crystal	symmetry	functional	remark	result
Hg5SnSe4Te2	Pmm2	BLYP	-	density of states within about 0.4 eV of the Fermi level 0.429 states/eV per atom
cubic VMnFeIn	F-43m, no. 216	WC	doubtful	net magnetic moment 0.24 μB/atom